{"compound": "β-Si3N4", "system": "arsenic at an interstitial site", "method": "hybrid DFT (HSE06)", "remark": "a lower state may be missing; the host's gap may be too narrow; this method missed its lab check", "charge-state transition level (-/3-) referenced to the VBM [eV]": 4.35, "charge-state transition level (-/3-) under the CBM [eV]": 1.41}
{"compound": "an adatom of Ru on free-standing monolayer h-BN", "method": "rev-vdW-DF2", "remark": "such values missed their lab check", "charge-state transition level (+/0) referenced to the VBM [eV]": 0.19, "Fermi-level position of the +1/0 charge-state transition, with the vacuum level as zero [eV]": -5.79, "charge-state transition level (0/-) referenced to the VBM [eV]": 3.85, "Fermi-level position of the 0/-1 charge-state transition, with the vacuum level as zero [eV]": -2.13}
{"compound": "alpha-GaN", "system": "silicon substitutional on gallium adjacent to a cadmium substitutional on gallium, total spin moment of 1 μB in the +1 charge state and 0 μB in the 0 charge state", "method": "DFT (r2SCAN)", "remark": "one charge would lose its carrier to a band; depends on the cell's size; this method missed its lab check", "charge-state transition level (+/0) referenced to the VBM [eV]": -0.12, "charge-state transition level (+/0) under the CBM [eV]": 2.48}
{"compound": "monoclinic HfO2", "space_group": "P21/c", "system": "interstitial O, in its lowest form at each charge", "method": "DFT (r2SCAN)", "remark": "not checked against measurements", "charge-state transition level (0/2-) referenced to the VBM [eV]": 1.66, "dε(0/-2)/dP, referenced to the VBM [meV/GPa]": 3, "d[EC − ε(0/-2)]/dP [meV/GPa]": 2}
{"compound": "alpha-Al2O3", "system": "oxygen vacancy, total spin moment of 1 μB in the -1 charge state and 0 μB in the -2 charge state", "method": "DD-r2SCAN", "remark": "one charge is never the lowest (negative U)", "charge-state transition level (-/2-) referenced to the VBM [eV]": 9.11, "charge-state transition level (-/2-) under the CBM [eV]": 1.04}
{"compound": "cassiterite (SnO2)", "system": "scandium substitutional on tin", "method": "hybrid DFT (HSE06)", "remark": "less sure for a partly filled d or f shell; a lower state may be missing; a charge may not be stable; the host's gap may be too narrow; not checked against measurements", "charge-state transition level (0/-) referenced to the VBM [eV]": 0.57, "charge-state transition level (0/-) under the CBM [eV]": 2.30}
{"compound": "cubic Y2O3", "space_group": "Ia-3", "system": "F on O's site next to interstitial H, in its lowest form at each charge", "method": "hybrid DFT (HSE06)", "remark": "not checked against measurements", "charge-state transition level (0/-) referenced to the VBM [eV]": 5.37, "dε(0/-1)/dP, referenced to the VBM [meV/GPa]": 14, "d[EC − ε(0/-1)]/dP [meV/GPa]": 15}
{"compound": "HfSiO4", "space_group": "I41/amd", "system": "Bi on Hf's site, in its lowest form at each charge", "method": "DD-r2SCAN", "remark": "not checked against measurements", "charge-state transition level (+/0) referenced to the VBM [eV]": 2.70, "dε(+1/0)/dP, referenced to the VBM [meV/GPa]": 41, "d[EC − ε(+1/0)]/dP [meV/GPa]": -17}